Simulation summary

compound; space group; system; method; atomic volume [Å³ per atom]
Cd₂PI; R3m; -1% biaxial strain in the (0001) plane; PET-OMat-S+D3(BJ) (machine-learned potential); 30.8